Simulation summary

Crystal  Case  Theory  Remark  ⁹¹Zr quadrupole coupling constant C$_Q$ [MHz]  Voronoi spin population of the atom [electrons]
baddeleyite (zirconium oxide)  C incorporated on the O sublattice neighboring Si incorporated on the Zr sublattice, charge +1, spin 1/2, on the O site with 4 Zr at a mean 2.21 Å, about C1 symmetry, nucleus: Zr with 7 O at 2.02 to 2.41 Å, 3.39 Å from the atom with the most spin  DD-PBE0 on HSE06 geometries  this charge is never the stable one  -38.6  0.007